DFT-r2SCAN gives wurtzite Al0.67Sc0.33N alloyed with Gd at 2.08% of the cation sites (zero stress, one Al31Sc16GdN48 SQS supercell, coherent switching path through the planar layered-hexagonal structure) (remark: not checked against measurements) a switching barrier of 98.7 meV per formula unit and an energy of the reversed state relative to the start, with the dopants left in place of 5.5 meV per formula unit.